{"formula": "Al2MnCu", "sg": "P4/mmm, no. 123", "xc": "DFT-PBEsol", "magnetic moment per atom [μB/atom]": 0.51}
{"formula": "SbVSe4", "sg": "P2/m, no. 10", "case": "two-dimensional crystal, 1 layer thick", "xc": "PBE+D3(BJ)", "magnetic moment per atom [μB/atom]": 0.12}